## wurtzite GaN, N self-interstitial paired with a P substitutional on N, charge 0, Cs symmetry, local vibrational mode: the highest of 4, shared by the defect's N and P
r2SCAN meta-GGA results
isotope shift of the harmonic wavenumber (¹⁵N in place of ¹⁴N at the defect's N): -22.6 cm-1

## 4H-SiC [P63mc], B on Si's site next to Ga on Si's site, 4H polytype, charge -1, C1 symmetry, local vibrational mode: the 2nd highest of 3, in a phonon gap
r2SCAN meta-GGA results
remark: its lab check passed, but had no case like this
isotope shift of the harmonic wavenumber (¹⁰B in place of ¹¹B at the defect's B): 5.6 cm-1

## diamond-cubic Ge [Fd-3m], S on Ge's site next to S on Ge's site, at the measured lattice, charge +2, D3d symmetry, local vibrational mode: the highest of 2, shared by the defect's S and S, 2-fold degenerate
r2SCAN meta-GGA results
isotope shift of the harmonic wavenumber (³⁴S in place of ³²S at both of the defect's S): -5.0 cm-1

## HfZrO4 [Pc], N on O's site next to Si on Hf's site, polar orthorhombic phase, Hf and Zr in alternate (001) planes, charge +2, at a 4-fold site of O, C1 symmetry, local vibrational mode: the 4th highest of 4
r2SCAN meta-GGA results
remark: its lab check passed, but had no case like this
isotope shift of the harmonic wavenumber (¹⁵N in place of ¹⁴N at the defect's N): -0.7 cm-1
isotope shift of the harmonic wavenumber (³⁰Si in place of ²⁸Si at the defect's Si): -4.0 cm-1